Simulation summary

InSb (F-43m) with Si on 3.12% of the In sites (4.5×10²⁰ cm⁻³), periodic array of neutral dopants, at the undoped r2SCAN+rVV10 lattice, no spin-orbit coupling; r²SCAN (remark: not checked against measurements; the doped cell's gap is inverted); shift of the valence band edge on doping (aligned at the host's cores): -0.047 eV; spectral weight kept by the valence band edge: 98 %; share of the valence band edge on Si: 0.2 %; shift of the conduction band edge on doping (aligned at the host's cores): -0.157 eV; spectral weight kept by the conduction band edge: 89 %; share of the conduction band edge on Si: 3.0 %
wurtzite AlN (space group P63mc), Pd on Al's site, charge +1, spin 1, about C3v symmetry, nucleus: Al with 4 N at 1.87 to 1.91 Å, 3.02 Å from the atom with the most spin, mean of 3 alike; HSE06 (remark: the isotropic part lacks core polarization); isotropic ²⁷Al hyperfine coupling a: -5.03 MHz; axial ²⁷Al hyperfine coupling b (A∥ = a + 2b): 0.32 MHz
Zn monomer on monolayer MoSe2; HSE06+D3(BJ)//r²SCAN+rVV10 (remark: the same calculation in r2SCAN+rVV10 missed its lab check on metal adatoms); adsorption energy from the free atom (negative if bound): -0.445 eV
GaP, In interstitial migration, path: the lowest for long-range travel, charge +1; HSE06 (remark: a rival form or path lies close; not checked against measurements); lowest principal value of the saddle's elastic dipole less the ground state's orientation average (positive if it expands the crystal): -4.8 eV; middle principal value of the saddle's elastic dipole less the ground state's orientation average (positive if it expands the crystal): -3.6 eV; highest principal value of the saddle's elastic dipole less the ground state's orientation average (positive if it expands the crystal): 7.2 eV
clean (0001) surface of ruthenium, loss peak (mostly the symmetric C-H stretch of CH2 bonded to C and Zn) in the infrared difference spectrum (after less before, reacting groups only, field normal to the surface, 20 cm-1 line width) of the step ZnEt* → Zn* + Et* (earlier: ZnEt2 dissociates at its bond to Et), A_cell = 1.0 nm²; r²SCAN+rVV10 (remark: not checked against measurements; the product may have lower forms); infrared intensity lost (per cell, as that of one line of the same height): 8.7 km/mol
rocksalt CaO with 8 Ca replaced by Zn in a supercell of 16 formula units, single quasirandom configuration, fully relaxed at zero pressure; r²SCAN+rVV10 (remark: not checked against measurements); energy relative to 0.5 rock-salt CaO + 0.5 wurtzite ZnO: 189.1 meV per formula unit
W vacancy near the interface of amorphous HfO2 on monolayer WS2, 3.1 Å into the monolayer WS2 from interface 2, at a site bonded to 6 S, Fermi level at the VBM of monolayer WS2, against bcc W; HSE06+D3(BJ) (remark: one site in one model; not converged with the cell's size; a broken-symmetry spin state; a hybrid's energy for a metal is a doubtful reference; not checked against measurements); formation energy (charge +4): 6.28 eV
amorphous indium zinc oxide with an atomic In:Zn ratio of 1:2, O atom (bonded to 2 In and 2 Zn; 2.98 Å from the defect) at an O vacancy (charge +2; the missing O was bonded to 2 In and 2 Zn; nearest metals Zn at 2.2 Å, In at 2.5 Å, Zn at 2.6 Å, In at 2.6 Å and Zn at 3.3 Å); r²SCAN (remark: not checked against measurements; a learned potential made the glass; without the cell's charged background, about 0.2 eV higher per unit of positive charge; with the core hole its sign may differ); initial-state O 1s binding-energy shift (relative to its element's mean in the defect-free film): 0.48 eV; initial-state O 1s binding-energy shift (relative to the same atom without the defect): 0.16 eV